Calculated properties

PBE run on AlGaIn₂O₆ (No. 146) (remark: doubtful: the cell and its end members may not have kept one structure) finished: energy of mixing from InAlO3 and InGaO3 in the R3c structure = 3.762 meV/atom
PBE+D3 run on AlGa₃In₄O₁₂ (No. 146) (remark: doubtful: it includes the strain energy of another functional's geometry) finished: energy of mixing from InAlO3 and InGaO3 in the R3c structure = 3.678 meV/atom
MACE-MPA-0 (machine-learned potential) run on Al₃GaIn₄O₁₂ (No. 146) (remark: doubtful: the cell and its end members may not have kept one structure) finished: energy of mixing from InAlO3 and InGaO3 in the R3c structure = 2.954 meV/atom